{"formula": "TiBeNaTe3", "sg": "P2_1/m, No. 11", "xc": "r2SCAN+rVV10", "magnetization [T]": 0.074, "spin polarization at the Fermi level [%]": 100}
{"formula": "Cs6AuH2Br3", "sg": "C2/m", "xc": "r2SCAN+rVV10", "CBM effective mass [m₀]": 0.59}